Computed values

bare TiN (100) substrate, C atom (in C2H5; bonded to 3 H and C) of the adsorbed product of the step ZnEt2 → ZnEt* + Et*, areal coverage of 0.86 per square nanometer; r2SCAN on r2SCAN+rVV10 geometries (remark: the product may have lower forms); atoms-in-molecules (AIM) charge on C in the ground state -0.05 e; final-state Bader charge of C, including the core-hole charge -1.12 e; gain in QTAIM electron population of the adsorbate due to the core hole (exaggerates the charge transfer) 0.50